First-principles data

- diamond cubic silicon, Pt_Si center, charge +1, spin 1/2, about C3v symmetry, nucleus: Si with 3 Si at 2.35 to 2.38 Å and 1 Pt at 2.36 Å, 3.93 Å from the atom with the most spin, mean of 3 alike: DD-PBE0 on HSE06 geometries N↑ − N↓ in the atom's Voronoi cell 0.046 electrons
- β-silicon nitride, Si_N–V_N pair, charge +1, spin 1/2, on the N site with 3 Si at a mean 1.73 Å and the N site with 3 Si at a mean 1.74 Å, about C1 symmetry, nucleus: Si with 4 N at 1.72 to 1.74 Å, 5.93 Å from the atom with the most spin: PBEsol on HSE06 geometries N↑ − N↓ in the atom's Voronoi cell 0.010 electrons
- 4H-silicon carbide, B_Si–O_C pair, 4H polytype, charge 0, spin 1/2, on the hexagonal site of C and the quasi-cubic site of Si, about Cs symmetry, nucleus: Si with 4 C at 1.88 to 1.90 Å, 2.64 Å from the atom with the most spin, mean of 2 alike: DD-PBE0 on HSE06 geometries N↑ − N↓ in the atom's Voronoi cell 0.034 electrons
- monoclinic hafnia, Fe_Hf center, charge -1, spin 5/2, about C1 symmetry, nucleus: Hf with 7 O at 2.02 to 2.26 Å, 3.81 Å from the atom with the most spin: DD-PBE0 on HSE06 geometries N↑ − N↓ in the atom's Voronoi cell 0.009 electrons
- alpha-quartz silicon dioxide in P3₂21, S_O center, charge +1, spin 1/2, about C1 symmetry, nucleus: Si with 3 O at 1.58 to 1.59 Å and 1 S at 2.17 Å, 2.17 Å from the atom with the most spin, mean of 2 alike: DFT-HSE06 N↑ − N↓ in the atom's Voronoi cell -0.003 electrons, site-projected net spin of s character (PAW sphere) -0.002 electrons, spin-up minus spin-down p occupation in the atom's PAW sphere -0.006 electrons, d-projected spin magnetization within the atom's PAW sphere -0.002 electrons